First-principles data

## ordoñezite (ZnSb2O6), (001) face, thickness t = 14.0 Å
PBE+D3(BJ) results
remark: doubtful: it includes the strain energy of another functional's geometry
E_surf: 2.02 J/m²

## BaNi2As2 (C2/m)
GGA-PBEsol results
a-axis lattice constant: 12.10 Å
b: 4.113 Å
c: 4.143 Å
calculated density: 6.906 g/cm^3
mean nearest-neighbour distance: 2.528 Å
lattice parameter β (conventional cell): 109.3 deg

## orthorhombic intermetallic LaBi2 (Cmce), (110) face, thickness t = 4.6 Å
vdW-DF-cx results
remark: doubtful
electron work function: 3.92 eV

## 3C-SiC (F-43m), neutral interstitial H atom (H_i), 54-atom simulation cell
GGA-PBEsol results
largest displacement of a host atom: 0.133 Å

## SrCuO2 (Cmcm), P substituting for O (3-fold site), 12.5% P
LDA results
near-Fermi-level density of states (DOS, window half-width ≈ 0.4 eV): 0.253 states/eV per atom

## SbSI (Pnma), Te substituting for I, 1 in 8
r²SCAN results
total spin magnetic moment of the cell: 1 μB
largest local magnetic moment (spin contribution): 0.414 μB

## monoclinic intermetallic PtNi3 (C2/m), (110) face, thickness t = 8.8 Å
MEAM (force field) results
E_surf: 2.24 J/m²

## FeB-type YPt, (010) face, thickness t = 9.0 Å
PW91 results
electron work function: 3.12 eV

## trigonal hafnium telluride HfTe2 (P-3m1), two-dimensional (2D) nanosheet, 5L
PBE+D3(BJ) results
cleavage energy Ecl: 0.56 J/m²

## orthorhombic In2GaP2As (Imm2), (010) face, thickness t = 6.1 Å
LDA results
conduction band minimum below the vacuum level: 4.69 eV

## monoclinic gallium aluminum nitride GaAl5N6 (Cm), neutral native Ga interstitial (Ga_i), 36-atom simulation cell
r²SCAN results
remark: doubtful
total spin magnetic moment of the cell: 1 μB

## rhombohedral sodium lithium niobium oxide NaLiNb2O6 (R3), Ta dopant on a Nb site (Ta_Nb) (site 2 of 2), substituted fraction x = 1/8
MACE-MPA-0 (machine-learned potential) results
substitutional energy: -1.17 eV

## 4H-ZnS (P63mc), (10-10) surface, 16.7 Å film
HSEsol results
ionization potential: 6.54 eV
measured: ZnS (phase not stated): ionisation energy 7.5 eV

## magnesium zinc oxide Mg3Zn2O5, thin film exposing the (100) face, ~13 Å slab cut parallel to {211} of the cubic parent structure, with Cd occupying the outermost Zn sites
GGA-PBEsol results
electron work function: 5.31 eV

## rhombohedral BiInAsSb (R3m), (11-20) face, thickness t = 6.2 Å
PET-OMat-S (machine-learned potential) results
E_surf: 0.28 J/m²

## orthorhombic aluminum indium gallium telluride AlIn2GaTe4 (I222)
r²SCAN results
E_form: -0.22 eV/atom

## cubic Si3Ge5 (P-43m)
LDA results
frequency of the highest optical mode at Γ in the computed cell: 410.7 cm^-1
enthalpy of mixing ΔH_mix with respect to pure Fd-3m germanium and Fd-3m silicon: 15.57 meV per atom

## monoclinic CuGaSeTe (Cc), (010) face, thickness t = 12.3 Å
PET-OMAD-S (machine-learned potential) results
E_surf: 0.35 J/m²

## hexagonal niobium vanadium selenide Nb4VSe8 (P6_3/mmc), neutral antisite vanadium on the Nb sublattice (site 2 of 2), 26 atoms per supercell, pure elements as reference
GGA-PBEsol results
formation energy: 0.74 eV

## orthorhombic Al2InGaN2As2 (Cmm2)
PBE+D3(BJ) results
theoretical band-gap energy: 0.00 eV

## rock-salt YSb (Fm-3m), (110) face, thickness t = 6.5 Å
PET-OMat-S (machine-learned potential) results
E_surf: 1.06 J/m²

## tetragonal Sc2CN (P4/mmm), (110) face, thickness t = 11.5 Å
GGA-PBE results
E_surf: 1.22 J/m²

## tetragonal Pb2Si3Ge5 (I-4m2), P dopant on a Ge site (P_Ge) (site 1 of 3), P doping level: 20%
GGA-PBEsol results
near-Fermi-level density of states (DOS, window half-width ≈ 0.4 eV): 0.284 states/eV per atom

## In2TeSe (R3m), sheet, 2 layers
PBE+D3(BJ) results
electron effective mass m*: 0.14 m0

## AgPb4O4Cl (P4/n)
optB88-vdW results
theoretical band-gap energy: 2.15 eV

## RhCo, (100) film, about 8 Å thick ({0001} on the underlying hexagonal axes), with Ni for the outermost Co
r²SCAN results
magnetic moment per atom: 1.21 μB per atom

## A15 Zr3Au, neutral vacant Au site (Va_Au), 32-atom simulation cell
GGA-PBE results
near-Fermi-level density of states (DOS, window half-width ≈ 0.4 eV): 1.088 states/eV per atom

## orthorhombic SnGeO4 (Cmmm), (010) face, thickness t = 13.3 Å
HSE06@PBE results
conduction band minimum below the vacuum level: 6.56 eV

## rhombohedral lutetium aluminum oxide LuAlO3 (R3m), Sn dopant on a Lu site (Sn_Lu), substituted fraction x = 1/7
GGA-PBE results
a-axis lattice constant: 3.383 Å
c: 17.70 Å
doped-site bond distance d_avg, averaged over the 6 nearest neighbours: 2.258 Å
relative variation of the volume per atom: 0.137 %

## hexagonal intermetallic MnRu3 (P6_3/mmc), neutral antisite Ru on the Mn sublattice (Ru_Mn), 24-atom simulation cell
GGA-PBEsol results
near-Fermi-level density of states (DOS, window half-width ≈ 0.4 eV): 0.885 states/eV per atom
spin polarization ratio near the Fermi energy: 0.48 %

## MgO (Fm-3m), (001) surface, 6.3 Å film
r²SCAN results
E_surf: 1.10 J/m²
measured: surface energy 1.2 J/m² (rock-salt, (001) face)

## Ge2S3Se, Cl dopant on a S site (Cl_S) (site 2 of 3) in a sheet, substituted fraction x = 1/18
GGA-PBE results
substitutional energy: -1.13 eV